Simulation summary

Within r²SCAN+U, orthorhombic Cr₃KF₉ (Amm2) is found to have an average K Bader charge of 0.94 e, an average Cr Bader charge of 1.95 e and an average F Bader charge of -0.76 e.